DFT results

According to DFT-HSE06, a selenium dopant on an oxygen site (Se_O) in Al2MgO4 spinel (Fd-3m) has a distance from the Se atom to its nearest neighbour, Al (charge 0) of 2.30 Å and a displacement of the Se atom from the lattice site (charge 0) of 0.45 Å.